Calculated properties

Compound, Symmetry, Functional, D(EF) [per eV per atom]
rhombohedral Pd3Se2, R32, DFT-r2SCAN, 0.37